DFT results

## P at the Σ9 (114)[1-10] symmetric tilt grain boundary in fcc Rh, one solute atom per 1.23 nm²
DFT-r2SCAN results
remark: not checked against measurements; the host has moments that may be an artifact; the fracture surfaces are metastable
solute segregation energy at the as-cleaved fracture surface, no redistribution to more stable sites, relative to a substitutional site in bulk Rh (negative means attraction to the surface): -1.73 eV